Au2CuSn [Fm-3m, cubic] was studied in r2SCAN, where its volume equals 17.7 Å³ per atom. Within r2SCAN, In2GaAlSb2As2 [Cm, monoclinic] (-1.6% [001] uniaxial strain) is found to have a volume of 28.4 Å³ per atom.